According to HISS + one-dimensional multiphonon theory with HSE06 coupling, the H–H complex (H_i–H_i) in monoclinic HfO2 (total spin moment of 1 μB in the -1 charge state and 0 μB in the -2 charge state, with a metastable structure in the -1 charge state) (remark: one charge is never the lowest (negative U); it has rearranged away from the named sites; the pair isn't bound at some charges; depends on where the coupling is taken; such values missed their lab check badly, and real capture can be far faster) has a direct NMP electron capture cross section, 300 K, charge state -1 of 2.3e-21 cm².